Computed values

According to r²SCAN on r²SCAN+rVV10 geometries, a C atom (bonded to H, 2 C and Hf; one of 10 alike) of intact adsorbed HfCp2Me2 on dried a-SiO2 slab with a free OH coverage of 1.4 nm⁻² and strained Si exposed at the surface (coverage 0.69 per nm²) (remark: one small patch, and a learned potential made the glass; the surface is metastable, as it has a lower form; partly dissociated, with a bond stretched by over 18%; at best metastable, as a reacted form is lower) has a Bader charge of C (ground state) of -0.23 e, a Bader charge of C (with the core hole, counting its charge) of -1.29 e, an adsorbate's gain of Bader electrons with the core hole (which overstates the charge transfer) of 0.07 and a range of the initial-state C 1s shifts over the like atoms (highest less lowest) of 0.37 eV. According to r²SCAN on r²SCAN+rVV10 geometries, a C atom (in a molecule with no bond to the surface; bonded to 2 H and 2 C; one of 2 alike) of intact adsorbed Ru(EtCp)2 on a-HfO2 (6.7 OH/nm²) (coverage 0.84 per nm²) (remark: one small patch, and a learned potential made the glass) has a Bader charge of C (ground state) of 0.08 e, a Bader charge of C (with the core hole, counting its charge) of -1.07 e and an adsorbate's gain of Bader electrons with the core hole (which overstates the charge transfer) of 0.06. At the r²SCAN on r²SCAN+rVV10 geometries level, a C atom (in C6H14O3V; bonded to 3 H and C; one of 4 alike) of the adsorbed product of the step Si-H* + VO(OiPr)3 → Si-VO(OiPr)2* + iPrOH on Si(100)-(2×1):H with H–Si–Si–H dimers (coverage 0.85 per nm²) (remark: the product may have lower forms) shows a Bader charge of C (ground state) of 0.12 e, a Bader charge of C (with the core hole, counting its charge) of -1.11 e, an adsorbate's gain of Bader electrons with the core hole (which overstates the charge transfer) of 0.22 and a range of the initial-state C 1s shifts over the like atoms (highest less lowest) of 0.05 eV. At the r²SCAN on r²SCAN+rVV10 geometries level, a C atom (in a molecule with no bond to the surface; bonded to 2 C and 2 Co) of intact adsorbed dicobalt hexacarbonyl tert-butylacetylene on β-Si3N4(0001) (6.0 NH2/nm², 6.0 NH/nm²) (coverage 0.67 per nm²) (remark: less sure, as electrons probably drifted into a level that the hole pulls down) shows a Bader charge of C (with the core hole, counting its charge) of -1.20 e and an adsorbate's gain of Bader electrons with the core hole (which overstates the charge transfer) of 0.06. According to r²SCAN on r²SCAN+rVV10 geometries, a C atom (bonded to O and 2 C; one of 2 alike) of intact adsorbed acetylacetone (enol) on Al2O3(0001) (α phase, hydroxylated, terminal OH: 5.1 nm⁻², bridging OH: 5.1 nm⁻²) (coverage 0.73 per nm²) (remark: a bond of the surface opens; less sure, as electrons probably drifted into a level that the hole pulls down) has a Bader charge of C (with the core hole, counting its charge) of -0.43 e and an adsorbate's gain of Bader electrons with the core hole (which overstates the charge transfer) of 0.18. According to DFT (r2SCAN), a B–As defect pair (B_Si–As_Si) in 4H-SiC (4H polytype, charge 0, on the Si site with 4 C at 1.88 to 1.89 Å and the Si site with 4 C at 1.89 to 1.90 Å) has a Bader charge of C (one atom 1.1 Å from the defect's centre) of -2.07 e, a Bader charge of C (mean over 2 atoms 2.3 Å from the defect's centre) of -2.58 e, a Bader charge of C (mean over 2 atoms 2.5 Å from the defect's centre) of -2.25 e, a Bader charge of Si (one atom 2.6 Å from the defect's centre) of 2.72 e, a Bader charge of C (one atom 3.1 Å from the defect's centre) of -2.57 e and a Bader charge of C (one atom 3.3 Å from the defect's centre) of -2.26 e.